trigonal SnSi2Ge3 [P3m1], neutral Sn-on-Si antisite defect (site 2 of 2), 24-atom supercell, referenced to the pure elements / r²SCAN / energy of formation 0.10 eV